Q: What does PBEsol give for the band of the bend of OH bonded to Ga (mixed with the bend of OH bonded to two Zn; one mode per cell) at the reacting site before the step O-AlCl2* + H2O → O-AlCl(OH)* + HCl (earlier: AlCl3 monomer binds at O-H and loses Cl as HCl) on amorphous InGaZnO$_{4}$ surface model (OH coverage = 6.9 nm⁻²) (1.2 nm² cell) (remark: such values missed their lab check in r2SCAN+rVV10; one small patch, and a learned potential made the glass)?
A: The harmonic normal-mode frequency is 813 cm-1.

Q: What does HSE06 at r²SCAN's lattice give for a Zr–Al defect pair (Zr$_{La}$–Al$_{La}$) in hexagonal La$_{2}$O$_{3}$ [P$\bar{3}$m1] (charge -1, C1 symmetry, local vibrational mode: the highest of 4 found about its light atoms, mainly a stretch of O-Al) (remark: its lab check passed, but had no case like this)?
A: The mode frequency (harmonic) is 729 cm-1.

Q: What does r2SCAN give for a H–Ti defect pair (H$_{i}$–Ti$_{Mo}$) in 2H-MoS$_{2}$ [P6$_{3}$/mmc] (2H polytype, at the measured lattice, charge -1, Cs symmetry, local vibrational mode: the 3rd highest of 3, a bend or wag of H across its bond to S) (remark: the structure may be metastable in r2SCAN)?
A: The mode frequency (harmonic) is 525 cm-1 and the harmonic frequency with ³⁴S substituted for ³²S at a site 1.35 Å from the defect's H is 524 cm-1.

Q: What does RPBE at r²SCAN's lattice give for a Li–Ag defect pair (Li$_{i}$–Ag$_{Zn}$) in B4 ZnO (charge 0, Cs symmetry, local vibrational mode: the highest of 6) (remark: its lab check passed, but had no case like this)?
A: The mode frequency (harmonic) is 732 cm-1.

Task: estimate the r²SCAN+rVV10 result for the band of the wag of NH2 bonded to Al (the lower in wavenumber of 2 such; one mode per cell) at the reacting site after the step N-H* + HfCl4 → N-HfCl3* + HCl on AlN(10-10), with one NH2 on each top Al and one H on each top N (0.9 nm² cell) (remark: noisy force constants; the product may have lower forms; less sure, as it couples to atoms that were held).
Answer: harmonic normal-mode frequency 615 cm-1

Q: What does rev-vdW-DF2 give for the band of the Si-O stretch of O bonded to C and Si (mixed with the C-C stretch of CH3 bonded to C; one mode per cell) at the reacting site after the step O-H* + SiMe3(OEt) → O-SiMe2(OEt)* + CH4 on amorphous SiO$_{2}$ surface model (OH coverage = 4.1 nm⁻²) (1.5 nm² cell) (remark: such values missed their lab check in r2SCAN+rVV10; one small patch, and a learned potential made the glass; the product may have lower forms)?
A: The harmonic normal-mode frequency is 915 cm-1.

Q: What does r²SCAN+rVV10 give for the band of the skeletal bend at CH bonded to two C, Ir and Pt (the higher in wavenumber of 2 such; one mode per cell) at the reacting site after the step Pt(MeCp)Me3 → C9H15Pt* + H* (Pt(MeCp)Me3 dissociates at a C-H bond of the ring's methyl) on pristine Ir(111) (1.0 nm² cell) (remark: such values missed their lab check in r2SCAN+rVV10; the product may have lower forms)?
A: The harmonic normal-mode frequency is 898 cm-1.

Q: What does PBEsol give for the band of the C-C stretch of CH bonded to two C and Ru (mixed with the bend of CH bonded to two C and Ru; the 3rd highest in wavenumber of 3 such; 2 modes per cell) at the reacting site after the step Si-H* + Ru(EtCp)(dmpd) → Si-Ru(EtCp)* + Hdmpd (dmpd = 2,4-dimethylpentadienyl) on Si(100)-(2×1)-H phase with all dimers doubly occupied as H–Si–Si–H (1.2 nm² cell) (remark: the product may have lower forms)?
A: The intensity-weighted band center in the harmonic approximation is 1349 cm-1.

Q: What does RPBE at r²SCAN's lattice give for a W–C defect pair (W$_{Hf}$–C$_{O}$) in HfZrO$_{4}$ [Pc] (polar orthorhombic phase, Hf and Zr in alternate (001) planes, charge -2, at a 4-fold site of O, C1 symmetry, local vibrational mode: the only one, mainly a stretch of W-C) (remark: its lab check passed, but had no case like this)?
A: The mode frequency (harmonic) is 916 cm-1.

Q: What does RPBE at r²SCAN's lattice give for a H–Y defect pair (H$_{i}$–Y$_{Zr}$) in ZrSiO$_{4}$ [I4$_{1}$/amd] (charge 0, C1 symmetry, local vibrational mode: the 2nd highest of 4, a bend or wag of H across its bond to O) (remark: the structure may be metastable in r2SCAN)?
A: The mode frequency (harmonic) is 1240 cm-1.

Q: What does PBEsol give for the band of the rock of CH3 bonded to In (the 2nd highest in wavenumber of 3 such; one mode per cell) at the reacting site after the step InMe3 → InMe2* + Me* on pristine Rh(111) (1.0 nm² cell) (remark: such values missed their lab check in r2SCAN+rVV10; the product may have lower forms)?
A: The harmonic normal-mode frequency is 655 cm-1.

Q: What does r²SCAN+rVV10 give for the band of the Al-Cl stretch of Cl bonded to Al and Mo (the higher in wavenumber of 2 such; 2 modes per cell) at the reacting site after the step MoCl4* → MoCl3* + Cl* (earlier: MoCl5 dissociates at its bond to Cl) on bare Al(111) (1.1 nm² cell) (remark: such values missed their lab check in r2SCAN+rVV10; the product may have lower forms)?
A: The intensity-weighted band center in the harmonic approximation is 444 cm-1.

Q: What does rev-vdW-DF2 give for the band of the bend of GaH bonded to three N (mixed with the antisymmetric Ga-N stretch of NH bonded to three Ga; skeletal bend at NH bonded to three Ga; one mode per cell) at the reacting site before the step H* + H* → H2(g) (at two bonded surface atoms (Ga-H and N-H)) on otherwise clean GaN(10-10) (1.3 nm² cell)?
A: The harmonic normal-mode frequency is 618 cm-1.

Task: estimate the PBEsol at r²SCAN's lattice result for a vacancy–N defect pair (v$_{Ga}$–N$_{As}$) in ZB GaAs (charge -1, C3v symmetry, local vibrational mode: the 2nd highest of 2) (remark: the ground state's spin is unsure; the cell may be too small).
Answer: vibrational wavenumber in the harmonic approximation using a cell with 64 sites and a single k point 295 cm-1

Task: estimate the HSE06-D3(BJ) result for the band of the antisymmetric deformation of CH3 bonded to Si (6 modes per cell) at the reacting site after the step N-H* + SiMe3(NMe2) → N-SiMe3* + HNMe2 on β-Si$_{3}$N$_{4}$(10$\bar{1}$0) surface terminated with 4.5 NH$_{2}$ and 4.5 NH per nm² (1.3 nm² cell) (remark: such values missed their lab check in r2SCAN+rVV10; the product may have lower forms).
Answer: intensity-weighted band center in the harmonic approximation 1460 cm-1

Q: What does rev-vdW-DF2 give for the band of the C-C stretch of CH bonded to two C and Co (the lower in wavenumber of 2 such; one mode per cell) at the reacting site after the step CoCp(CO)2 → Co(C5H5)(CO)* + CO* on pristine Ru(0001) (1.0 nm² cell) (remark: such values missed their lab check in r2SCAN+rVV10; the product may have lower forms)?
A: The harmonic normal-mode frequency is 1106 cm-1.

Q: What does r2SCAN give for a Sn–C defect pair (Sn$_{In}$–C$_{P}$) in cubic InP [F$\bar{4}$3m] (charge 0, C3v symmetry, local vibrational mode: the highest of 2, mainly a stretch of Sn-C)?
A: The mode frequency (harmonic) is 534 cm-1, the vibrational wavenumber in the harmonic approximation using a cell with 64 sites and a single k point is 530 cm-1 and the ω$_{harm}$ (¹²C → ¹³C at the defect's C) is 514 cm-1.

Task: estimate the r²SCAN+rVV10 result for the band of the skeletal bend at Si bonded to three C and O (mixed with the rock of CH3 bonded to Si; one mode per cell) at the reacting site after the step O-H* + SiMe3(NMe2) → O-SiMe3* + HNMe2 on hydroxylated monoclinic HfO2(001), with 7.6 bridging OH per nm² (1.1 nm² cell) (remark: such values missed their lab check in r2SCAN+rVV10; the product may have lower forms; less sure, as it couples to atoms that were held).
Answer: harmonic normal-mode frequency 312 cm-1 and harmonic wavenumber after deuteration (H → D) 282 cm-1

Q: What does rev-vdW-DF2 give for the band of the rock of CH3 bonded to N (the higher in wavenumber of 2 such; 3 modes per cell) at the reacting site after the step O-H* + Hf(NMe2)4 → O-Hf(NMe2)3* + HNMe2 on 4H-SiC(0001), with one OH on each top Si atom (1.0 nm² cell) (remark: an idealized termination; the product may have lower forms)?
A: The intensity-weighted band center in the harmonic approximation is 1230 cm-1.

Task: estimate the PBEsol result for the band of the bend of GeH bonded to three Ge (4 modes per cell) beside the reacting site before the step B2H6(g) → BH3* + BH3(g) (at two bonded surface atoms (bare Ge and bare Ge)) on Ge(110) surface with all other sites capped by H (1.4 nm² cell).
Answer: intensity-weighted band center in the harmonic approximation 541 cm-1

Task: estimate the rev-vdW-DF2 result for the band of the rock of CH3 bonded to C (mixed with the wag of CH2 bonded to C and Zn; the 4th highest in wavenumber of 5 such; 2 modes per cell) at the reacting site after the step ZnEt2 → ZnEt* + Et* on pristine Mo(110) (1.1 nm² cell) (remark: such values missed their lab check in r2SCAN+rVV10; the product may have lower forms).
Answer: intensity-weighted band center in the harmonic approximation 914 cm-1

Q: What does rev-vdW-DF2 give for the band of the C-C stretch of CH bonded to two C and W (mixed with the bend of CH bonded to two C and three W; the lower in wavenumber of 2 such; 2 modes per cell) at the reacting site after the step RuCp2 → Ru(C5H5)* + C5H5* on bare W(110) (1.1 nm² cell) (remark: such values missed their lab check in r2SCAN+rVV10; the product may have lower forms)?
A: The intensity-weighted band center in the harmonic approximation is 938 cm-1.

Q: What does PBEsol give for the band of the O-H stretch of weakly hydrogen-bonded OH bonded to two Al (the higher in wavenumber of 2 such; one mode per cell) at the reacting site before the step O-SiMe3* + Al2Me6 → O-Al2Me5* + SiMe4 (earlier: SiMe3(NMe2) binds at O-H and loses NMe2 as HNMe2) on hydroxylated α-Al$_{2}$O$_{3}$(0001) (15.3 bridging OH/nm²) (1.4 nm² cell) (remark: such values missed their lab check in r2SCAN+rVV10)?
A: The harmonic normal-mode frequency is 3744 cm-1.

Task: estimate the RPBE at r²SCAN's lattice result for Li on Mg's site next to interstitial H in MgO [Fm-3m] (charge 0, Cs symmetry, local vibrational mode: the highest of 2, mainly a stretch of O-H) (remark: rough, as the stretch pulls hard on its neighbours).
Answer: mode frequency (harmonic) 3360 cm-1

Task: estimate the r2SCAN result for a H–C defect pair (H$_{i}$–C$_{As}$) in CuAu-I ordered InGaAs$_{2}$ [P$\bar{4}$m2] (In and Ga in alternate (001) planes (the real alloy is mostly random), charge 0, Cs symmetry, local vibrational mode: the 3rd highest of 6, a bend or wag of H across its bond to C) (remark: the structure may be metastable in r2SCAN).
Answer: mode frequency (harmonic) 740 cm-1, vibrational wavenumber in the harmonic approximation using a cell with 64 sites and a single k point 754 cm-1 and ω$_{harm}$ (¹²C → ¹³C at the defect's C) 736 cm-1

Task: estimate the PBEsol at r²SCAN's lattice result for a H–vacancy defect pair (H$_{i}$–v$_{B}$) in zinc-blende BAs (charge 0, C3v symmetry, local vibrational mode: the 2nd highest of 2, a bend or wag of H across its bond to As, 2-fold degenerate, in a phonon gap) (remark: its lab check passed, but had no case like this).
Answer: vibrational wavenumber in the harmonic approximation using a cell with 64 sites and a single k point 428 cm-1

Q: What does r2SCAN give for a H–vacancy defect pair (H$_{i}$–v$_{O}$) in rutile GeO$_{2}$ (charge +1, C2v symmetry, local vibrational mode: the 2nd highest of 3) (remark: the H fills the vacancy)?
A: The mode frequency (harmonic) is 994 cm-1.

Task: estimate the HSE06 at r²SCAN's lattice result for B on Si's site next to interstitial O in zinc-blende SiGe [F-43m] (an ordered alloy, charge -1, C1 but nearly Cs symmetry, local vibrational mode: the 2nd highest of 6, mainly a stretch of Ge-B) (remark: the structure may be metastable in r2SCAN).
Answer: vibrational wavenumber in the harmonic approximation using a cell with 64 sites and a single k point 616 cm-1

Q: What does r2SCAN give for a H–vacancy defect pair (H$_{i}$–v$_{Cd}$) in zinc-blende CdTe [F$\bar{4}$3m] (charge -1, C3v symmetry, local vibrational mode: the 2nd highest of 2, a bend or wag of H across its bond to Te, 2-fold degenerate)?
A: The mode frequency (harmonic) is 379 cm-1, the vibrational wavenumber in the harmonic approximation using a cell with 64 sites and a single k point is 381 cm-1 and the harmonic vibrational frequency of the deuterated defect (H → D) is 271 cm-1.

Task: estimate the PBEsol at r²SCAN's lattice result for a Si–Mg defect pair (Si$_{Zr}$–Mg$_{Zr}$) in monoclinic ZrO$_{2}$ [P2$_{1}$/c] (charge -2, C1 symmetry, local vibrational mode: the 2nd highest of 3, mainly a stretch of O-Si) (remark: its lab check passed, but had no case like this; the structure may be metastable in r2SCAN).
Answer: mode frequency (harmonic) 870 cm-1

Q: What does rev-vdW-DF2 give for the band of the symmetric Mo-O stretch of O bonded to Ga and Mo (mixed with the Ga-O stretch of O bonded to Ga and Mo; one mode per cell) at the reacting site after the step MoO2Cl2 → MoO2Cl* + Cl* on bare β-Ga2O3(010) (1.4 nm² cell) (remark: such values missed their lab check in r2SCAN+rVV10; other bonds also changed, which the equation doesn't show; the product may have lower forms)?
A: The harmonic normal-mode frequency is 844 cm-1.